Simulation summary

[DFT-r2SCAN] Cu3Ag [P21/m]: electrons per atom (filled shells, Cu 3d) = 9.8, band centre from the Fermi level (filled shells, Cu 3d) = -2.79 eV, electrons per atom (filled shells, Ag 4d) = 9.8, band centre from the Fermi level (filled shells, Ag 4d) = -5.33 eV
[DFT-r2SCAN] La2Ru2Si2B [C2/m]: electrons per atom (filled shells, Si 3p) = 2.7, band centre from the Fermi level (filled shells, Si 3p) = -2.88 eV, electrons per atom (filled shells, B 2p) = 2.2, band centre from the Fermi level (filled shells, B 2p) = -2.82 eV